Computed values

SnGeS2 in Pmc21, orthorhombic; r²SCAN; theoretical band gap: 1.12 eV